With DFT-r2SCAN, we obtain for tetragonal KMn4Ir2As2 (P4/mmm) an average surface energy of the equilibrium crystal shape of 0.71 J/m^2, a percentage area of the main crystallographic form in the equilibrium habit of 62 %, a flatness of the Wulff construction of 3.35, a Wulff shape elongation of 1, a sphericity of the Wulff shape of 0.72 and a formation energy of a 5-nanometer particle of -0.387 eV per atom.

Calculations on orthorhombic RbTaNb12O33 (Pmmm) with DFT-r2SCAN yield an average surface energy of the equilibrium crystal shape of 0.35 J/m^2, a percentage area of the main crystallographic form in the equilibrium habit of 70 %, a flatness of the Wulff construction of 4.75, a Wulff shape elongation of 1.6, a sphericity of the Wulff shape of 0.56 and a formation energy of a 5-nanometer particle of -2.802 eV per atom.

With DFT-r2SCAN, we obtain for cubic Ca2C3 (Pa-3) an average surface energy of the equilibrium crystal shape of 0.80 J/m^2, a percentage area of the main crystallographic form in the equilibrium habit of 96 %, a flatness of the Wulff construction of 1, a Wulff shape elongation of 1, a sphericity of the Wulff shape of 0.87 and a formation energy of a 5-nanometer particle of -0.142 eV per atom.

Calculations on monoclinic Nb3Te4Se2 (C2/m) with rev-vdW-DF2 yield an average surface energy of the equilibrium crystal shape of 0.44 J/m^2, a percentage area of the main crystallographic form in the equilibrium habit of 50 %, a flatness of the Wulff construction of 2.34, a Wulff shape elongation of 1.19, a sphericity of the Wulff shape of 0.79 and a formation energy of a 5-nanometer particle of -0.503 eV per atom.

As measured, TiO2 (rutile, P42/mnm) has a mean surface energy of 2.2 J/m² (calorimetry). With DFT-PBEsol, we obtain for monoclinic titania (TiO2) (C2/m) an average surface energy of the equilibrium crystal shape of 0.57 J/m^2, a percentage area of the main crystallographic form in the equilibrium habit of 49 %, a flatness of the Wulff construction of 1.8, a Wulff shape elongation of 1.25, a sphericity of the Wulff shape of 0.79 and a formation energy of a 5-nanometer particle of -3.039 eV per atom.

Calculations on Li2Ni4O5 (P-3m1) with r2SCAN+U+rVV10 yield an average surface energy of the equilibrium crystal shape of 0.97 J/m^2, a percentage area of the main crystallographic form in the equilibrium habit of 57 %, a flatness of the Wulff construction of 2.18, a Wulff shape elongation of 1, a sphericity of the Wulff shape of 0.76 and a formation energy of a 5-nanometer particle of -1.354 eV per atom.

Calculations on tetragonal RbSrAuTe (P4/mmm) (face: (0 0 1)) with r2SCAN+rVV10 yield an average surface energy of the equilibrium crystal shape of 0.30 J/m^2, a flatness of the Wulff construction of 1.38, a Wulff shape elongation of 1, a formation energy of a 5-nanometer particle of -0.919 eV per atom and an area fraction of {001} facets in the Wulff shape of 37 %.

With DFT-r2SCAN, we obtain for CsZr12Bi8N8 (R-3m) an average surface energy of the equilibrium crystal shape of 0.32 J/m^2, a percentage area of the main crystallographic form in the equilibrium habit of 61 %, a flatness of the Wulff construction of 3.5, a Wulff shape elongation of 1, a sphericity of the Wulff shape of 0.68 and a formation energy of a 5-nanometer particle of -1.114 eV per atom.

Calculations on rhombohedral La4Cu2Ga2Si2BrF (R3m) with r2SCAN+rVV10 yield an average surface energy of the equilibrium crystal shape of 0.68 J/m^2, a percentage area of the main crystallographic form in the equilibrium habit of 60 %, a flatness of the Wulff construction of 3.13 and a sphericity of the Wulff shape of 0.74.

Calculations on TlSr2Cr2OsO12 (C2/c) with DFT-r2SCAN yield an average surface energy of the equilibrium crystal shape of 0.24 J/m^2, a percentage area of the main crystallographic form in the equilibrium habit of 59 %, a flatness of the Wulff construction of 2.8 and a formation energy of a 5-nanometer particle of -1.978 eV per atom.

Calculations on tetragonal BaCo2B2 (I4/mmm) (face: (0 0 1)) with DFT-r2SCAN yield an average surface energy of the equilibrium crystal shape of 1.33 J/m^2, a percentage area of the main crystallographic form in the equilibrium habit of 39 %, a flatness of the Wulff construction of 1.96, a Wulff shape elongation of 1, a sphericity of the Wulff shape of 0.88 and a formation energy of a 5-nanometer particle of -0.053 eV per atom.

With r2SCAN+rVV10, we obtain for orthorhombic Sc6Ge7Br (Cmcm) an average surface energy of the equilibrium crystal shape of 0.48 J/m^2, a percentage area of the main crystallographic form in the equilibrium habit of 73 %, a flatness of the Wulff construction of 5.1, a Wulff shape elongation of 1.14, a sphericity of the Wulff shape of 0.59 and a formation energy of a 5-nanometer particle of -0.781 eV per atom.

Calculations on trigonal barium disilicide (P-3m1) (face: (0 0 1)) with DFT-r2SCAN yield an average surface energy of the equilibrium crystal shape of 0.50 J/m^2, a percentage area of the main crystallographic form in the equilibrium habit of 27 %, a flatness of the Wulff construction of 1, a Wulff shape elongation of 1.39, a sphericity of the Wulff shape of 0.93 and a formation energy of a 5-nanometer particle of -0.321 eV per atom.

With DFT-PBEsol, we obtain for PtSiS (P213) an average surface energy of the equilibrium crystal shape of 1.46 J/m^2, a flatness of the Wulff construction of 1, a Wulff shape elongation of 1 and a formation energy of a 5-nanometer particle of -0.598 eV per atom.

Calculations on LiHf4Ta14Re16Bi4 (P4/mmm) with DFT-r2SCAN yield an average surface energy of the equilibrium crystal shape of 0.61 J/m^2, a percentage area of the main crystallographic form in the equilibrium habit of 84 %, a flatness of the Wulff construction of 9.7, a Wulff shape elongation of 1 and a sphericity of the Wulff shape of 0.44.

Calculations on rhombohedral Ti10Hg7N6 (R3m) with DFT-r2SCAN yield an average surface energy of the equilibrium crystal shape of 0.62 J/m^2, a percentage area of the main crystallographic form in the equilibrium habit of 69 %, a flatness of the Wulff construction of 4.01, a Wulff shape elongation of 1, a sphericity of the Wulff shape of 0.65 and a formation energy of a 5-nanometer particle of -1.006 eV per atom.

Calculations on orthorhombic WPt2 (Immm) with DFT-r2SCAN yield an average surface energy of the equilibrium crystal shape of 2.46 J/m^2, a percentage area of the main crystallographic form in the equilibrium habit of 41 %, a flatness of the Wulff construction of 1.12, a Wulff shape elongation of 1.01, a sphericity of the Wulff shape of 0.92 and a formation energy of a 5-nanometer particle of -0.043 eV per atom.

With r2SCAN+rVV10, we obtain for rhombohedral Sn4Se7 (R-3) an average surface energy of the equilibrium crystal shape of 0.29 J/m^2, a percentage area of the main crystallographic form in the equilibrium habit of 47 %, a flatness of the Wulff construction of 1.98, a Wulff shape elongation of 1 and a formation energy of a 5-nanometer particle of -0.345 eV per atom.

With DFT-PBEsol, we obtain for scheelite-type LuVO4 (I41/a) an average surface energy of the equilibrium crystal shape of 0.94 J/m^2, a percentage area of the main crystallographic form in the equilibrium habit of 25 %, a flatness of the Wulff construction of 1.29, a Wulff shape elongation of 1, a sphericity of the Wulff shape of 0.94 and a formation energy of a 5-nanometer particle of -2.934 eV per atom.

Calculations on tetragonal Cs2BaHf2O6 (I4/mmm) with DFT-r2SCAN yield an average surface energy of the equilibrium crystal shape of 0.23 J/m^2, a percentage area of the main crystallographic form in the equilibrium habit of 76 %, a flatness of the Wulff construction of 5.8, a Wulff shape elongation of 1, a sphericity of the Wulff shape of 0.57 and a formation energy of a 5-nanometer particle of -2.969 eV per atom.

In the lab, ZnSe (F-43m) shows a surface energy of 0.6 J/m² ((110) face, fracture energy, fracture experiments). With r2SCAN+rVV10, we obtain for 2H-zinc(II) selenide an average surface energy of the equilibrium crystal shape of 0.60 J/m^2 and a flatness of the Wulff construction of 1.

Calculations on tetragonal CsHf10RhZn3Bi4 (P4mm) with r2SCAN+rVV10 yield an average surface energy of the equilibrium crystal shape of 0.66 J/m^2, a percentage area of the main crystallographic form in the equilibrium habit of 61 %, a flatness of the Wulff construction of 3.28, a Wulff shape elongation of 1, a sphericity of the Wulff shape of 0.72 and a formation energy of a 5-nanometer particle of -0.148 eV per atom.

With DFT-r2SCAN, we obtain for cubic LiTl8YCu6F24 (Pm-3) an average surface energy of the equilibrium crystal shape of 0.39 J/m^2, a flatness of the Wulff construction of 1 and a Wulff shape elongation of 1.

Calculations on tetragonal Ba4Nb6O13 (I4/mmm) with DFT-r2SCAN yield an average surface energy of the equilibrium crystal shape of 0.82 J/m^2, a percentage area of the main crystallographic form in the equilibrium habit of 56 %, a flatness of the Wulff construction of 2.59, a Wulff shape elongation of 1 and a formation energy of a 5-nanometer particle of -2.765 eV per atom.

Calculations on monoclinic K2Mg4TiF14 (C2/m) with DFT-r2SCAN yield an average surface energy of the equilibrium crystal shape of 0.30 J/m^2, a percentage area of the main crystallographic form in the equilibrium habit of 60 %, a flatness of the Wulff construction of 2.72, a Wulff shape elongation of 1.54, a sphericity of the Wulff shape of 0.72 and a formation energy of a 5-nanometer particle of -3.653 eV per atom.

With r2SCAN+rVV10, we obtain for ZnInI3 (P42/nmc) (remark: with most of the surface rearranged) an average surface energy of the equilibrium crystal shape of 0.18 J/m^2, a flatness of the Wulff construction of 1.48, a Wulff shape elongation of 1, a sphericity of the Wulff shape of 0.90 and a formation energy of a 5-nanometer particle of -0.519 eV per atom.

Calculations on tetragonal NaLa2CoZnB (P4/nmm) with r2SCAN+rVV10 yield an average surface energy of the equilibrium crystal shape of 0.51 J/m^2, a percentage area of the main crystallographic form in the equilibrium habit of 68 %, a flatness of the Wulff construction of 4.38, a Wulff shape elongation of 1, a sphericity of the Wulff shape of 0.66 and a formation energy of a 5-nanometer particle of -0.120 eV per atom.

With DFT-r2SCAN, we obtain for tetragonal CsTa14Nb4W16S4 (P4/mmm) an average surface energy of the equilibrium crystal shape of 0.64 J/m^2, a percentage area of the main crystallographic form in the equilibrium habit of 82 %, a flatness of the Wulff construction of 8.75, a Wulff shape elongation of 1 and a sphericity of the Wulff shape of 0.47.

Calculations on orthorhombic lithium carbide (Li2C2) (Immm) with r2SCAN+rVV10 yield an average surface energy of the equilibrium crystal shape of 0.49 J/m^2, a percentage area of the main crystallographic form in the equilibrium habit of 58 %, a flatness of the Wulff construction of 1.09, a Wulff shape elongation of 1.33, a sphericity of the Wulff shape of 0.83 and a formation energy of a 5-nanometer particle of -0.016 eV per atom.

With DFT-r2SCAN, we obtain for K3Na(SO4)2 (P-3m1) (face: (1 1 2)) an average surface energy of the equilibrium crystal shape of 0.39 J/m^2, a percentage area of the main crystallographic form in the equilibrium habit of 36 %, a flatness of the Wulff construction of 1, a Wulff shape elongation of 1.05, a sphericity of the Wulff shape of 0.94 and a formation energy of a 5-nanometer particle of -1.987 eV per atom.

Calculations on TaPd2 (Immm) with DFT-r2SCAN yield an average surface energy of the equilibrium crystal shape of 2.22 J/m^2, a percentage area of the main crystallographic form in the equilibrium habit of 30 %, a flatness of the Wulff construction of 1.04, a Wulff shape elongation of 1.04, a sphericity of the Wulff shape of 0.95 and a formation energy of a 5-nanometer particle of -0.182 eV per atom.

With DFT-r2SCAN, we obtain for KTi3Nb2N6 (P-3m1) an average surface energy of the equilibrium crystal shape of 0.90 J/m^2, a percentage area of the main crystallographic form in the equilibrium habit of 51 %, a flatness of the Wulff construction of 2, a Wulff shape elongation of 1, a sphericity of the Wulff shape of 0.78 and a formation energy of a 5-nanometer particle of -1.355 eV per atom.